Computed values

[r²SCAN+rVV10] Al4SbAs3 (P-43m), (100) surface: surface energy γ = 1.20 J m⁻²
[r²SCAN] Zn2TeS (I-42d), (110) surface: surface energy γ = 0.38 J m⁻²
[r²SCAN] CoFe2(105) surface (I4/mmm): surface energy γ = 2.79 J m⁻²
[r²SCAN+rVV10] SnAg3Ge3SiP6(112) surface (I222) (remark: may be polar): surface energy γ = 0.98 J m⁻²
[r²SCAN] In2SrO4(210) surface (Fd-3m) (remark: may be polar): surface energy γ = 1.26 J m⁻²
[r²SCAN] RuMg2O4(110) surface (Fd-3m): surface energy γ = 1.24 J m⁻²
[r²SCAN+rVV10] La6YS8 (Fm-3m), (100) surface: surface energy γ = 0.77 J m⁻²
[r²SCAN+rVV10] MgCaNaSbO(001) surface (Pmmm): surface energy γ = 0.64 J m⁻²
[GGA-PBEsol] ScHfB4 (C2/m), (31-1) surface: surface energy γ = 3.03 J m⁻²
[r²SCAN+rVV10] Cd2Hg2GeS6(11-2) surface (Cc) (remark: perhaps lowered by a distortion): surface energy γ = 0.50 J m⁻²
[r²SCAN] GaMgLi2(100) surface (F-43m): surface energy γ = 0.92 J m⁻²
[r²SCAN+rVV10] PtGeTe(100) surface (P213): surface energy γ = 1.08 J m⁻²
[r²SCAN+U] W2SnCaO8(010) surface (C2): surface energy γ = 0.41 J m⁻²
[r²SCAN] AlHf2N MAX phase(10-11) surface: surface energy γ = 1.86 J m⁻²
[r²SCAN+rVV10] TaZrAsS(01-12) surface (P3m1): surface energy γ = 2.08 J m⁻²
[r²SCAN] AlGaMn2Si2(001) surface (P4mm), without spin polarization (remark: may be polar): surface energy γ = 1.57 J m⁻²
[r²SCAN+rVV10] SOF2 (P21), (10-2) surface: surface energy γ = 0.12 J m⁻²
[r²SCAN] RuGaAl (Fdd2), (111) surface (remark: may be polar): surface energy γ = 2.01 J m⁻²
[r²SCAN] NiCoGe4(201) surface (P4/mmm), without spin polarization: surface energy γ = 1.05 J m⁻²
[r²SCAN+rVV10] WC-type TaAs(10-11) surface: surface energy γ = 2.31 J m⁻²
[r²SCAN] Be2Ti2C3(20-21) surface (P63/mmc): surface energy γ = 2.30 J m⁻²
[r²SCAN] Al3Ti(118) surface (I4/mmm): surface energy γ = 1.55 J m⁻²
[r²SCAN] CuNi2Sr2(0001) surface (P-3m1), without spin polarization: surface energy γ = 0.34 J m⁻²
[r²SCAN] YNaO2(10-14) surface (R-3m): surface energy γ = 0.83 J m⁻²
[r²SCAN] NiScLiSi(210) surface (F-43m), without spin polarization: surface energy γ = 1.57 J m⁻²
[r²SCAN] SnMg2GeSb4(110) surface (I-4) (remark: may be polar): surface energy γ = 0.62 J m⁻²
[r²SCAN+rVV10] MgBe4Se5 (P21), (102) surface: surface energy γ = 0.60 J m⁻²
[r²SCAN] BaLi2GeS4(100) surface (I-42m): surface energy γ = 0.49 J m⁻²
[r²SCAN] GeO2 (Pmn21), (011) surface (remark: may be polar): surface energy γ = 1.29 J m⁻²
[r²SCAN+U] rhombohedral FeF3(11-26) surface (R-3c): surface energy γ = 0.77 J m⁻²
[r²SCAN] La2BeO4 (Pnma), (210) surface: surface energy γ = 0.67 J m⁻²
[r²SCAN] Sn6ZnMg5Sb12(100) surface (P1) (remark: may be polar): surface energy γ = 0.58 J m⁻²